Simulation summary

Compound & Case & Functional & Remark & Result \\
\hline
perovskite-phase SrZrO3 with Sr and O vacancies (1 and 1, respectively, per 8 formula units) & lowest-energy configuration found, zero stress, space group Pm, pseudocubic axes a ≤ b ≤ c, single-domain response at 0 K and constant strain & r²SCAN+rVV10 with PBEsol's Born charges and ε∞ & not checked against measurements & c-axis large-signal dielectric constant κ for a ±1 MV/cm field swing 30.4; induced polarization along c at 1 MV/cm 2.60 μC cm⁻²; energy stored per unit volume in a 1 MV/cm field parallel to c 1.29 J/cm³ \\
reaction CF3C(O)2CHC(CF3)O* → hfac* + O* on Ir(100) & hfac: hexafluoroacetylacetonate & r²SCAN+rVV10//rev-vdW-DF2 & the same calculation in rev-vdW-DF2 missed its lab check & activation energy from the adsorbed reactant 0.33 eV \\